Calculated properties

| Compound | Space group | Case | measured | Functional | Remark | Heat of formation [eV atom⁻¹] |
|---|---|---|---|---|---|---|
| hexagonal WSiC2 | P63mc | - | - | PW91 | doubtful: it includes the strain energy of another functional's geometry | 0.29 |
| monoclinic NbS2Br2 | C2/m | - | - | SCAN | doubtful: it includes the strain energy of another functional's geometry | -1.05 |
| trigonal Mo3TiC2N2 | P-3m1 | - | - | r²SCAN | - | -0.66 |
| monoclinic Mo2TaS5Se | Cm | 2D form, 1L | - | PET-MAD-S 1.6 (machine-learned potential) | doubtful: it includes the strain energy of another functional's geometry | -1.03 |
| La2B3C | Amm2 | - | - | SevenNet-0 (machine-learned potential) | - | 0.15 |
| reidite (ZrSiO4) | I41/a | - | ZrSiO4 (zircon, I41/amd): formation enthalpy -2033.4 kJ/mol (298 K) | MACE-MPA-0+D3(BJ) (machine-learned potential) | - | -3.29 |
| monoclinic Li4GeSiS6 | Cm | - | - | PBE+D3 | doubtful: it includes the strain energy of another functional's geometry | -1.09 |
| rhombohedral AlBi2ScO6 | R3 | - | - | PBE | doubtful: it includes the strain energy of another functional's geometry | -2.16 |
| Ca2CdGe | Fmmm | - | - | PBE | - | -0.46 |
| tetragonal BaLi4P2 | I41/amd | - | - | PET-MAD-S 1.6 (machine-learned potential) | - | -0.82 |
| Ge4TeSe3 | - | 2D form | - | PET-OMAD-S (machine-learned potential) | - | -0.13 |
| Cd3Zn2S3Se2 | R3m | - | - | r²SCAN | - | -0.82 |
| rhombohedral Hg2AsI | R3m | - | - | PBE+D3(BJ) | doubtful: it includes the strain energy of another functional's geometry | -0.12 |
| monoclinic MoTa3S8 | Cm | - | - | PBE+D3(BJ) | - | -1.13 |
| ZrTaMoWSi8 | P2 | - | - | r²SCAN | - | -0.35 |
| orthorhombic MoWTa | Cmmm | - | - | PBE | doubtful: it includes the strain energy of another functional's geometry | -0.10 |
| trigonal MnCrSe2 | P-3m1 | - | - | PBE | not the ground state | -0.34 |
| trigonal In3AgNi | P3m1 | - | - | PBE | - | -0.05 |
| monoclinic Sc5YN6 | P2/m | - | - | PBE | - | -1.85 |
| Cd2ZnSeTe2 | P3m1 | - | - | WC | doubtful: it includes the strain energy of another functional's geometry | -0.37 |
| Al2MgO4 spinel | - | - | formation enthalpy -2299.9 kJ/mol, or -3.4053 eV/atom (spinel) | PBE | - | -2.99 |
| monoclinic Ga4Ni3 | C2/m | - | - | SevenNet-0 (machine-learned potential) | - | -0.34 |
| InGaSeTe | P3m1 | - | - | r2SCAN+D3(BJ) | doubtful: it includes the strain energy of another functional's geometry | -0.53 |
| tetragonal SnSrP | P4/nmm | - | - | PBEsol | - | -0.77 |
| monoclinic Ta2W2SeSTe6 | Pm | - | - | MACE-MPA-0 (machine-learned potential) | - | -0.36 |
| h-WO3 | P6/mmm | - | WO3 (P21/c): formation enthalpy -200.84 kcal/mol (298 K) | LDA | doubtful: it includes the strain energy of another functional's geometry | -2.42 |
| orthorhombic MoWSi4 | Imma | - | - | PBEsol | - | -0.53 |
| orthorhombic SnSi3 | Fmm2 | - | - | PET-OMAD-S (machine-learned potential) | - | 0.19 |
| rhombohedral YLaGeI2 | R3m | 2D form, 1L | - | PET-MAD-S 1.6 (machine-learned potential) | doubtful: it includes the strain energy of another functional's geometry | -1.56 |
| orthorhombic ReMoS3Se | Pmn21 | - | - | PBE+D3(BJ) | - | -0.63 |
| B2 RbCl | - | - | RbCl (Fm-3m): formation enthalpy -435.4 kJ/mol, or -2.256 eV/atom (298 K) | PBE+D3(BJ) | doubtful: it includes the strain energy of another functional's geometry | -2.08 |
| FeCoB2 | Pmn21 | - | - | PBE | doubtful: it includes the strain energy of another functional's geometry | -0.36 |